With r²SCAN+rVV10, we obtain for the band of the Si-O stretch of O bonded to Hf and Si (one mode per cell) at the reacting site after the step O-H* + O-Hf(OMe)3* → (O)2Hf(OMe)2* + MeOH (earlier: Hf(OMe)4 monomer binds at O-H and loses OMe as MeOH) on amorphous SiO₂ surface with 4.1 OH groups per nm² (1.5 nm² per periodic cell) (remark: not checked against measurements; one small patch, and a learned potential made the glass; the product may have lower forms) an out-of-plane IR intensity per cell of 53 km/mol.